{"compound": "Al2NP", "space_group": "Cm", "system": "(010)-oriented surface, 5.2 Å film", "method": "HISS", "electron affinity (EA) [eV]": 3.98}
{"compound": "Pt2NiCo", "space_group": "P-1", "method": "HSE06", "remark": "doubtful: it includes the strain energy of another functional's geometry", "mixing energy relative to NiPt and CoPt in the C2/m structure [meV atom⁻¹]": -22.60}
{"compound": "Co2CrW", "space_group": "P4/mmm", "method": "r2SCAN+SOC", "density of electronic states g(E) within roughly 0.4 eV on either side of the Fermi level [states/eV per atom]": 0.786}
{"compound": "V2CaO6", "space_group": "C2/c", "system": "vanadium-site Ti, 1 in 8", "method": "DD-RSH-CAM", "calculated largest eigenvalue gap in the neighborhood of the Fermi level [eV]": 5.534, "calculated E_LUMO − E_HOMO [eV]": 5.534, "net spin magnetic moment per cell [μ_B]": 1, "maximum spin magnetic moment on a single atom [μ_B]": 0.852}
{"compound": "K3RbAl4As4O2", "space_group": "P1", "method": "mBEEF", "conduction-band effective mass [m_e]": 0.34}
{"compound": "Cu2AuPd5", "space_group": "I4/mmm", "system": "Cu-site Ni, 1 in 8", "method": "PBEsol", "remark": "doubtful", "net spin magnetic moment per cell [μ_B]": 0.526}
{"compound": "In2Zn4AsPN8", "space_group": "Pm", "method": "PBEsol", "shear sound speed (polycrystalline) [km/s]": 3.589, "Debye temperature from elastic constants [K]": 522.6}
{"compound": "CeCs2I6", "space_group": "Fm-3m", "system": "(111)-oriented surface, 13.6 Å film", "method": "HSE06", "electron affinity (EA) [eV]": 4.46}
{"compound": "SrCa4O5", "space_group": "C2/m", "system": "(010) surface, 5.1 Å film", "method": "LDA", "electron affinity (EA) [eV]": 1.43}
{"compound": "Co2TeO3Cl2", "space_group": "P21/m", "method": "r2SCAN+rVV10", "maximum spin magnetic moment on a single atom [μ_B]": 2.591}
{"compound": "AuAg2In", "space_group": "I4/mmm", "system": "Ni substituting for Ag, 1 in 18", "method": "HSE06", "density of electronic states g(E) within roughly 0.4 eV on either side of the Fermi level [states/eV per atom]": 0.263}
{"compound": "PdNi4In", "space_group": "F-43m", "method": "r2SCAN", "density of electronic states g(E) within roughly 0.4 eV on either side of the Fermi level [states/eV per atom]": 1.083}
{"compound": "In2B2As3Sb", "space_group": "Cm", "system": "(010)-oriented surface, 5.6 Å film", "method": "HSE06", "remark": "doubtful: it includes the strain energy of another functional's geometry", "specific surface energy [J/m2]": 0.46}
{"compound": "LuB2C2", "space_group": "P4/mbm", "method": "r2SCAN", "ΔH_f [eV atom⁻¹]": -0.53}
{"compound": "FrLuS2", "space_group": "R-3m", "system": "(11-20) surface, 7.9 Å film", "method": "r2SCAN", "specific surface energy [J/m2]": 0.49}
{"compound": "ordered In0.25Al0.75As", "space_group": "P3m1", "system": "neutral Al vacancy (site 3 of 3), 32-atom cell", "method": "HSE06", "calculated largest eigenvalue gap in the neighborhood of the Fermi level [eV]": 1.398, "calculated E_LUMO − E_HOMO [eV]": 0.000}
{"compound": "AlAu5", "space_group": "P-62m", "system": "neutral Al on the Au site (next to 2 Al and 10 Au), 36-atom cell, Au-rich", "method": "PET-OMat-S (machine-learned potential)", "formation energy [eV]": 0.11}
{"compound": "MoTi2Ge6", "space_group": "C222", "system": "Ti-site Ta, 1 in 8", "method": "HSE06", "density of electronic states g(E) within roughly 0.4 eV on either side of the Fermi level [states/eV per atom]": 0.275}
{"compound": "Ru2V5", "space_group": "C2/m", "system": "(001)-oriented surface, 13.1 Å film", "method": "HSE06", "calculated bandgap [eV]": 0.00}
{"compound": "inverse Heusler CoFe2Ge", "system": "Co-site Bi, 1 in 8", "method": "PBEsol", "remark": "doubtful", "ΔE_sub [eV]": 5.10}
{"compound": "ZnNi6Mn", "space_group": "P4/mmm", "system": "neutral Ni on the Mn site, 32-atom cell, from the pure elements", "method": "r2SCAN", "formation energy [eV]": 0.94}
{"compound": "CuCs3F6", "space_group": "P-1", "system": "neutral Cs vacancy (8-fold site), 30-atom cell", "method": "r2SCAN", "net spin magnetic moment per cell [μ_B]": 5, "maximum spin magnetic moment on a single atom [μ_B]": 1.113}
{"compound": "NiPtFe2", "space_group": "R-3m", "system": "(11-20)-oriented surface, 6.5 Å film", "method": "PBEsol", "net magnetic moment μ [μB/atom]": 1.73}
{"compound": "Au3Ge2", "space_group": "P-1", "system": "(010)-oriented surface, 15.8 Å film", "method": "PBEsol", "E_vac − E_F [eV]": 4.54}